| formula | symmetry | method | Debye temperature from elastic constants [K] |
|---|---|---|---|
| Zn2Ti2SnO8 | C2/m | LC-ωPBE | 416.6 |